Simulation summary

Within PET-OMat-S (machine-learned potential), the (101̄0) facet of Au₂V₄CN (P3̄m1, no. 164) (film thickness 7.6 Å) is found to have a specific surface energy of 2.2 J/m^2.